Computed values

LaNi3Zn2 (Cmcm), (110) surface, 12.2 Å film
functional: WC
remark: doubtful: it includes the strain energy of another functional's geometry
E_surf: 1.73 J/m^2

orthorhombic Hf3InTi2(010) surface (Cmmm), 6.6 Å film
functional: r²SCAN+SOC
remark: doubtful: it includes the strain energy of another functional's geometry
E_surf: 2.19 J/m^2

orthorhombic La3PSe2(001) surface (Immm), 12.8 Å film
functional: DFT (PBEsol)
E_surf: 0.83 J/m^2

NiTaO4 (I41md), (110) surface, 11.6 Å film
functional: HISS
remark: doubtful: it includes the strain energy of another functional's geometry
E_surf: 1.04 J/m^2